Relaxed structures from a DFT study of MgZnO2 (Pmc21) with Sn on 3.12% of the Mg sites (6.6×10²⁰ cm⁻³); ordered alloy, periodic array of neutral dopants, at the undoped r2SCAN lattice

They can include metastable forms, forms that only their symmetry keeps from distorting, and reference structures, such as a clean host or a free molecule. Many lattices were held, and may come from another functional.

A doped cell (31 Mg, 64 O, 1 Sn and 32 Zn atoms), relaxed in r2SCAN on the undoped crystal's lattice:
128
Lattice="6.5291 0 10.3053 6.5291 0 -10.3053 6.5291 11.228 0" pbc="T T T"
Mg 9.785 4.661 -7.737
Zn 11.426 7.486 -7.723
Zn 8.16 1.883 -7.619
Mg 13.058 10.262 -7.611
O 6.529 0.916 -7.063
O 8.159 3.773 -7.107
O 9.797 6.529 -7.129
O 11.415 9.356 -7.103
Mg 9.761 0.936 -5.178
Zn 11.417 3.784 -5.199
Mg 9.802 6.566 -5.157
Mg 6.529 0.954 -5.092
Zn 8.165 3.756 -5.114
Mg 13.058 6.576 -5.15
Zn 11.418 9.351 -5.115
Zn 14.698 9.351 -5.115
O 8.174 7.457 -4.569
O 4.901 1.863 -4.543
O 8.157 1.863 -4.543
O 6.529 4.702 -4.523
O 9.793 4.712 -4.535
O 11.427 7.47 -4.549
O 9.791 10.308 -4.526
O 13.058 10.303 -4.526
Zn 11.378 1.891 -2.709
Zn 4.896 1.873 -2.551
Zn 8.162 1.873 -2.551
Mg 13.058 4.645 -2.596
Mg 6.529 4.66 -2.551
Mg 9.794 4.661 -2.569
Zn 8.169 7.474 -2.587
Zn 11.428 7.486 -2.559
Zn 14.689 7.486 -2.559
Mg 9.782 10.283 -2.552
Mg 13.058 10.27 -2.55
Mg 16.335 10.283 -2.552
O 3.25 0.936 -1.95
O 9.808 0.936 -1.95
O 11.426 3.736 -1.991
O 4.893 3.754 -1.971
O 8.165 3.754 -1.971
O 6.529 6.54 -1.974
O 9.794 6.532 -1.966
O 13.058 6.515 -1.974
O 8.136 9.367 -2.001
O 11.42 9.371 -1.969
O 14.697 9.371 -1.969
O 6.529 0.915 -1.947
Sn 13.058 0.946 -0.2
Mg 3.289 0.969 0.026
Mg 6.529 0.957 0.034
Mg 9.769 0.969 0.026
Zn 4.899 3.739 0.025
Zn 8.159 3.739 0.026
Zn 11.422 3.777 -0.011
Zn 14.694 3.777 -0.011
Mg 6.529 6.577 -0.005
Mg 9.791 6.574 0
Mg 13.058 6.567 -0.005
Mg 16.325 6.574 0
Zn 8.166 9.339 -0.019
Zn 17.951 9.339 -0.019
Zn 11.438 9.366 0.03
Zn 14.679 9.366 0.03
O 4.906 1.865 0.626
O 8.152 1.865 0.626
O 3.259 4.705 0.598
O 6.529 4.711 0.589
O 9.799 4.705 0.598
O 13.058 4.695 0.614
O 4.897 7.476 0.59
O 8.161 7.476 0.59
O 11.427 7.47 0.575
O 14.689 7.47 0.575
O 9.776 10.313 0.581
O 16.341 10.313 0.581
O 1.675 1.905 0.699
O 11.383 1.905 0.699
O 6.529 10.242 0.729
O 13.058 10.318 0.651
Zn 4.917 1.859 2.646
Zn 8.141 1.859 2.646
Mg 6.529 4.674 2.558
Mg 9.802 4.661 2.569
Mg 13.058 4.66 2.592
Zn 8.161 7.486 2.583
Zn 11.426 7.466 2.564
Zn 14.69 7.466 2.564
Mg 9.776 10.262 2.552
Mg 16.34 10.262 2.552
Zn 11.427 1.883 2.686
Mg 13.058 10.285 2.656
O 4.895 3.776 3.123
O 8.164 3.776 3.123
O 11.396 9.348 3.113
O 14.72 9.348 3.113
O 3.253 0.891 3.166
O 9.805 0.891 3.166
O 11.428 3.773 3.199
O 6.529 6.541 3.182
O 9.79 6.529 3.176
O 13.058 6.531 3.183
O 8.172 9.356 3.202
O 6.529 0.922 3.266
Mg 9.826 0.936 5.127
Zn 8.171 3.784 5.106
Mg 9.785 6.566 5.149
Zn 11.374 9.32 5.093
Zn 14.743 9.32 5.093
Zn 11.423 3.756 5.191
Mg 13.058 6.569 5.157
Mg 6.529 0.95 5.331
O 4.806 1.919 5.61
O 8.252 1.919 5.61
O 13.058 10.177 5.568
O 6.529 4.704 5.742
O 11.414 7.457 5.737
O 9.794 4.712 5.77
O 8.16 7.47 5.757
O 9.796 10.308 5.779
O 6.529 0.9 7.48
Mg 13.058 10.186 7.533
Zn 8.209 1.891 7.596
Mg 9.793 4.661 7.736
Zn 11.419 7.474 7.719
O 8.161 3.736 8.314
O 9.793 6.532 8.339
O 11.451 9.367 8.305
